Calculated properties

cubic TiIrCoAl intermetallic (space group No. 216), Ni replacing Ir, 1 of 8 replaced
functional: r²SCAN+rVV10
DOS within ~0.4 eV of EF: 0.296 states/eV per atom
spin polarisation of the electronic states near the Fermi level: 91.47 %
total spin magnetic moment of the cell: 9 μB
highest spin moment of any atom: 1.319 μB

cubic lanthanum scandium oxide (LaSc2O4) (space group No. 227), neutral Sc on the La site, supercell size: 56 atoms, reference: pure elements
functional: HSE
remark: doubtful: it includes the strain energy of another functional's geometry
energy of formation: -0.06 eV

orthorhombic silver cadmium indium selenide (AgCd2InSe4) (space group No. 42)
functional: PET-OMat-S (machine-learned potential)
cell volume per atom: 29.5 Å^3/atom

Ta2Si (space group I4/mcm), Pb substituting for Ta, 1 in 16
functional: GGA-PBEsol
DOS within ~0.4 eV of EF: 0.585 states/eV per atom